Calculated properties

We ran r2SCAN shifted to the HSE06 gap on Ca$_{2}$PdSnO$_{6}$ (P2$_{1}$/c) and found that its refractive index at 589 nm for light polarized at 18° to a is 2.57, its refractive index (589 nm, 17° from c) is 2.59 and its b-axis refractive index at 589 nm is 2.60.
When Rb$_{2}$KU$_{2}$O$_{7}$ (Cmcm) is calculated with r2SCAN+U shifted to the HSE06 gap, the RI at 589 nm (along a) is 1.97, the b-axis refractive index at 589 nm is 1.99 and the index of refraction for c-polarized light (589 nm) is 1.97.
We ran r2SCAN+rVV10 shifted to the HSE06 gap on Rb$_{2}$SrCdP$_{2}$ (Pmc2$_{1}$) and found that its RI at 589 nm (along a) is 3.18, its b-axis refractive index at 589 nm is 3.14 and its index of refraction for c-polarized light (589 nm) is 3.16.
We ran r2SCAN shifted to the HSE06 gap + spin-orbit coupling on BiInS (Pnma) and found that its RI at 589 nm (along a) is 4.29, its b-axis refractive index at 589 nm is 3.42 and its index of refraction for c-polarized light (589 nm) is 3.63.
We ran r2SCAN+rVV10 shifted to the HSE06 gap on La$_{7}$BBr$_{12}$ (R$\bar{3}$) and found that its n$_{⊥c}$ (λ = 589 nm) is 1.92 and its index of refraction for c-polarized light (589 nm) is 2.03.
We ran r2SCAN shifted to the HSE06 gap on Na$_{4}$U$_{3}$ZrN$_{8}$ (R$\bar{3}$m) and found that its n$_{⊥c}$ (λ = 589 nm) is 2.87 and its index of refraction for c-polarized light (589 nm) is 2.22.
When copper silver selenide (Cm) is calculated with r2SCAN shifted to the HSE06 gap, the n(589 nm, E ⊥ ab) is 3.71, the b-axis refractive index at 589 nm is 3.96 and the RI at 589 nm (along a) is 4.47.
In experiments on Zn2(AsO4)(OH) (Pnnm), the refractive index is 1.742 (adamite, at 589 nm, biaxial crystal). When adamite (Zn$_{2}$(AsO$_{4}$)(OH)) is calculated with r2SCAN shifted to the HSE06 gap, the RI at 589 nm (along a) is 1.73, the b-axis refractive index at 589 nm is 1.76 and the index of refraction for c-polarized light (589 nm) is 1.74.
We ran r2SCAN+rVV10 shifted to the HSE06 gap on Tl2NbBr4Cl2 (C2/m) and found that its refractive index (589 nm, 7° from c) is 2.07, its refractive index at 589 nm for light polarized at 43° to a is 2.30 and its refractive index at 589 nm in a direction 41° from the b axis is 2.33.
We ran r2SCAN+U shifted to the HSE06 gap on UNb2O6 (C2/m) and found that its refractive index (589 nm, 15° from c) is 2.70, its refractive index at 589 nm for light polarized at 13° to a is 3.27 and its b-axis refractive index at 589 nm is 3.71.
When LiGa(SO$_{4}$)$_{2}$ (C2/m) is calculated with r2SCAN shifted to the HSE06 gap, the refractive index at 589 nm for light polarized at 29° to a is 1.65, the b-axis refractive index at 589 nm is 1.65 and the refractive index (589 nm, 32° from c) is 1.67.
We ran r2SCAN+U+rVV10 shifted to the HSE06 gap on VCl$_{2}$F (C2/m) and found that its b-axis refractive index at 589 nm is 1.80, its refractive index at 589 nm for light polarized at 45° to a is 1.91 and its refractive index (589 nm, 29° from c) is 2.23.